First-principles data

Formula & Space group & Method & Remark & Excess enthalpy over a mechanical mixture of P$\bar{6}$m2 TiN and P$\bar{6}$m2 HfN [meV/atom] \\
\hline
rhombohedral Ti$_2$HfN$_3$ & #155 & MS2 & doubtful: it includes the strain energy of another functional's geometry & 2.539 \\